HSE06 + SOC predicts that p-type conduction in M-type lutetium tantalate has a S at carrier concentration 1e+18 cm⁻³ and T = 600 K of 726 μV K⁻¹, a S at carrier concentration 1e+19 cm⁻³ and T = 600 K of 527 μV K⁻¹, a S at carrier concentration 1e+20 cm⁻³ and T = 600 K of 332 μV K⁻¹ and a S at carrier concentration 1e+21 cm⁻³ and T = 600 K of 156 μV K⁻¹.